Calculated properties

## HCl/anatase-TiO$_2$(001) (coverage 5.5 nm⁻², clean starting surface), 1.28 nm² cell
r2SCAN+rVV10 results
remark: a rebuilt layer, which a real surface needn't reach; the starting surface has a lower form
n$_{bb}$,broken per simulation cell: 3

## Ir(100) surface carrying 13.6 adsorbed fluorine atoms per nm², with no termination before adsorption, 1.18 nm² cell
r2SCAN+rVV10 results
n$_{bb}$,broken per simulation cell: 0